First-principles data

We ran RPBE on a single ruthenium adatom on W(110) whose surface layer is a quarter Pt (remark: the same calculation in r2SCAN+rVV10 missed its lab check on metal adatoms; the added element's arrangement is assumed) and found that its atomic adsorption energy with respect to the isolated atom (negative means binding) is -6.020 eV.

When a single K atom adsorbed on Cu(100) is calculated with PBEsol (remark: the same calculation in r2SCAN+rVV10 missed its lab check on metal adatoms), the atomic adsorption energy with respect to the isolated atom (negative means binding) is -2.206 eV.

We ran r2SCAN+rVV10 on one Ni atom adsorbed on bare NiSi(010) (Pnma, b < a and b < c) (remark: this method missed its lab check on metal adatoms; the thin slab distorts; the surface is metastable, as it has a lower form) and found that its atomic adsorption energy with respect to the isolated atom (negative means binding) is -5.393 eV.

We ran r2SCAN+rVV10 on a single Al atom adsorbed on Ir(111) (remark: this method missed its lab check on metal adatoms) and found that its atomic adsorption energy with respect to the isolated atom (negative means binding) is -4.766 eV.